The etch step (*O)SiF3 + Cl2(g) → *OCl + SiClF3(g) (Cl2 breaking the last Si-O back bond; once the site has reacted with 2 HF) on α-cristobalite SiO2(101) with 4.9 NH2 per nm² (computational cell spanning 1.63 nm² in the surface plane) was studied in r²SCAN+rVV10 (remark: the surface is metastable, as it has a lower form), where its Si-Cl distance at the transition state (a bond that the reaction forms) equals 3.05 Å, its O-Cl distance at the transition state (a bond that the reaction forms) equals 1.86 Å, its scissile Cl–Cl bond length in the transition-state geometry equals 2.32 Å and its scissile Si–O bond length in the transition structure equals 2.71 Å.
The etch step (*GeCl)(*Si)2SiCl + Cl2(g) → (*Si)2SiCl2 + *GeCl2 (Cl2 breaking the Si-Ge dimer bond) on Si0.5Ge0.5(100)-(2×1), with one Cl on each dimer atom (at the Si that starts bonded to Cl at 2.05, Si at 2.34, Si at 2.36 and Ge at 2.47 Å, whose 2.47 Å bond breaks, 1.22 nm² cell) was studied in r²SCAN+rVV10 (remark: a state is metallic, and so sensitive to the k-mesh; one random arrangement of the alloy), where its Si-Cl distance at the transition state (a bond that the reaction forms) equals 2.54 Å, its Ge-Cl distance at the transition state (a bond that the reaction forms) equals 3.50 Å, its scissile Cl–Cl bond length in the transition-state geometry equals 2.36 Å, its scissile Si–Ge bond length in the transition structure equals 2.57 Å and its lower bound for the imaginary wavenumber at the transition state equals 217 cm^-1.